crystal & space group & functional & calculated band gap [eV] & observed \\
\hline
Sb & #123 & RPBE & 0.00 & Sb (amorphous): band gap 0.1 eV \\